Y₃Mg₂ (P4/mmm), neutral yttrium self-interstitial, 40-atom cell; HSE06; density of states within about 0.4 eV of the Fermi level: 0.923 states/eV per atom
Rh₂MgCa₂ (C2/m); PBEsol; elastic Debye temperature: 293.3 K
LaAu2Ge2 (P4/nmm), neutral Ge vacancy (5-fold site), 30-atom cell, from the pure elements; r2SCAN (remark: doubtful); formation energy: 1.59 eV
Pd2AgCu3, (101) film, about 8 Å thick ({310} on the underlying cubic axes), with Li for the outermost Cu; r2SCAN; density of states within about 0.2 eV of the Fermi level: 0.315 states/eV per atom